Simulation summary

compound	space group	case	method	remark	result
ordered Mg0.75Cd0.25Te	P-43m, no. 215	Cu_Cd center, ordered phase of the alloy	r2SCAN+rVV10 with HSE06 band edges	spin-orbit coupling matters here, and is left out; less sure for a partly filled d or f shell; the host's gap may be too narrow; this method missed its lab check	transition level above valence band (+1/0) 0.26 eV; transition level below conduction band (+1/0) 2.49 eV; transition level above valence band (0/-1) 0.89 eV; transition level below conduction band (0/-1) 1.86 eV
amorphous Si3N4 with one added Sb atom	-	mean over the most stable site of each cell	HSE06 on r2SCAN geometries	not checked against measurements; a learned potential made the glass; charge or spin leaves the guest in some cells; the guest binds to a flaw of the glass in some cells	transition level above valence band (+1/0) 2.28 eV
monoclinic O2Zr	P2_1/c, no. 14	N_O–Ge_Zr, most stable geometry for each charge state	DD-r2SCAN	its two charges lie on unlike sites or axes; not checked against measurements	transition level above valence band (+3/+1) 2.41 eV; pressure coefficient of the transition level's height above the valence band (+3/+1) -2 meV/GPa; pressure coefficient of the transition level's depth below the conduction band (+3/+1) 3 meV/GPa
Al7BN8	Cm, no. 8	Cd_B center, ordered phase of the alloy	DFT-HSE06	a charge may not be stable; the carriers may be the host's own; the host's gap may be too narrow; not checked against measurements	transition level above valence band (-1/-3) 5.04 eV; transition level below conduction band (-1/-3) 0.01 eV
Zn2SnO4	P4122	Ir on Zn's site, on the 4a site with 6 O neighbours at a mean 2.13 Å	r2SCAN with HSE06 band edges	spin-orbit coupling matters here, and is left out; less sure for a partly filled d or f shell; an unsure finite-size correction; the host's gap may be too narrow	transition level above valence band (+3/+2) 0.58 eV; transition level below conduction band (+3/+2) 2.69 eV
wurtzite OZn	P6_3mc, no. 186	S_O center, total magnetic moment 0 μB for q = +2 and 1 μB for q = +1	DD-r2SCAN	one charge is never the lowest (negative U)	transition level above valence band (+2/+1) 0.52 eV; transition level below conduction band (+2/+1) 2.83 eV
ordered AlSb0.75As0.25	P-43m, no. 215	Cl_i center, ordered phase of the alloy	DD-RSH-CAM	a lower state may be missing; spin-orbit coupling matters here, and is left out; this method missed its lab check	transition level above valence band (+1/-1) 0.54 eV; transition level below conduction band (+1/-1) 0.93 eV
periclase (MgO)	-	Ga_Mg–Al_Mg, most stable geometry for each charge state	DFT-HSE06	the pair may not be bound; not checked against measurements	transition level above valence band (+2/0) 5.32 eV; pressure coefficient of the transition level's height above the valence band (+2/0) 39 meV/GPa; pressure coefficient of the transition level's depth below the conduction band (+2/0) 26 meV/GPa
3C-CSi	F-43m, no. 216	Zn_Si center, total magnetic moment 2 μB for q = 0 and 1 μB for q = -1	DD-r2SCAN	-	transition level above valence band (0/-1) 0.95 eV; transition level below conduction band (0/-1) 1.65 eV
ordered Hf0.5Zr0.5O2	Pc, no. 7	H_i–Y_Zr, total magnetic moment 0 μB for q = 0 and 1 μB for q = -1	DD-r2SCAN	one charge is never the lowest (negative U); the host itself traps this carrier about as well	transition level above valence band (0/-1) 5.83 eV; transition level below conduction band (0/-1) 0.50 eV
alpha-quartz O2Si	-	Sn_Si–P_Si, net magnetization 1 μB (q = 0), 0 μB (q = -1), metastable geometry for q = 0	DD-r2SCAN	-	transition level above valence band (0/-1) 6.92 eV; transition level below conduction band (0/-1) 3.66 eV
cubic GaP	-	As_Ga center, total magnetic moment 0 μB for q = +2 and 1 μB for q = +1	DFT-HSE06	the same atoms are lower as another defect	transition level above valence band (+2/+1) 0.80 eV; transition level below conduction band (+2/+1) 1.46 eV